First-principles data

r2SCAN+rVV10 predicts that NH adsorbed on hydroxylated α-quartz SiO₂(0001) with 9.7 geminal OH groups per nm² (non-dissociative adsorption, θ = 0.70 nm⁻²) (remark: at best metastable, as a reacted form is lower in r2SCAN+rVV10) has a net Bader charge on the adsorbate of -0.47 e, a vacuum level shift on adsorption of -0.25 eV and a magnitude of the adsorbate's Hirshfeld spin moment of 0.00 μB.

rev-vdW-DF2 gives TaH₂(ads) on nitrogen-terminated ε-TaN(10-11) a net Bader charge on the adsorbate of 0.34 e, a work function change on adsorption (one adsorbate per 1.12 nm²) of -0.35 eV and a highest harmonic wavenumber of the adsorbate of 1469 cm-1.

rev-vdW-DF2 predicts that Al(dmap)Cl adsorbed on Al/Ni-terminated NiAl(110) (dmap: 1-dimethylamino-2-propoxide) has a net Bader charge on the adsorbate of 0.30 e, a work function change on adsorption (one adsorbate per 0.94 nm²) of -1.61 eV and a highest harmonic wavenumber of the adsorbate of 3064 cm-1.

rev-vdW-DF2 gives CO adsorbed on the Ru(0001) surface precovered with 7.9 × 10^14 O atoms/cm² (surface cell area 1.02 nm²) a net Bader charge on the adsorbate of -0.13 e, a work function change on adsorption of 0.10 eV and a highest harmonic wavenumber of the adsorbate of 2000 cm-1.

rev-vdW-DF2 predicts that atomic H on B-precovered Mo(110) (23.2 B/nm²) (surface cell area 1.12 nm²) has a net Bader charge on the adsorbate of -0.45 e, a work function change on adsorption of -0.07 eV and a highest harmonic wavenumber of the adsorbate of 2369 cm-1.

r2SCAN+rVV10 gives CF₄ adsorbate on non-crystalline Al₂O₃ with an areal density of 7.2 OH groups per nm² (non-dissociative adsorption, θ = 0.90 nm⁻²) (remark: one small patch, and a learned potential made the glass; the surface is metastable, as it has a lower form; a bond of the surface opens) a net Bader charge on the adsorbate of -0.03 e and a vacuum level shift on adsorption of 0.01 eV.

r2SCAN+rVV10 gives Hf(OMe)4 adsorbed on bare Co(0001) (non-dissociative adsorption, θ = 0.68 nm⁻²) a net Bader charge on the adsorbate of -0.16 e, a work function change on adsorption of -0.92 eV and a magnitude of the adsorbate's Hirshfeld spin moment of 0.05 μB.

r2SCAN+rVV10 gives TiCl₄ adsorbed on hydroxylated m-ZrO₂(-111), 4.5 bridging OH nm⁻² (non-dissociative adsorption, θ = 0.75 nm⁻²) (remark: a bond of the surface opens) a net Bader charge on the adsorbate of -0.31 e and a vacuum level shift on adsorption of 1.01 eV.

rev-vdW-DF2 gives BO adsorbate on CoSi₂(111), Si-terminated a net Bader charge on the adsorbate of -0.29 e, a work function change on adsorption (one adsorbate per 1.12 nm²) of 0.73 eV and a highest harmonic wavenumber of the adsorbate of 1765 cm-1.

r2SCAN+rVV10 gives pyrrole adsorbed on bare TiN(100) (non-dissociative adsorption, θ = 0.86 nm⁻²) a net Bader charge on the adsorbate of 0.01 e and a work function change on adsorption of -0.34 eV.

rev-vdW-DF2 gives CH₃CHC/γ-TiAl(110) (Al-terminated) a net Bader charge on the adsorbate of -2.02 e, a work function change on adsorption (one adsorbate per 1.37 nm²) of -0.11 eV and a highest harmonic wavenumber of the adsorbate of 2997 cm-1.

rev-vdW-DF2 predicts that cyclic C(CH₂CH₃)(O)CHCHCHCH adsorbed on the Rh(211) surface has a net Bader charge on the adsorbate of -0.55 e, a work function change on adsorption (one adsorbate per 1.07 nm²) of -0.71 eV and a highest harmonic wavenumber of the adsorbate of 3076 cm-1.